First-principles data

r2SCAN+rVV10 predicts that trigonal MoTaS4 (P3m1) has a formation energy from the elements of -1.1 eV/atom. DFT-PBE gives cubic Th3LaC3N (Pm-3m) a formation energy from the elements of -0.5 eV/atom.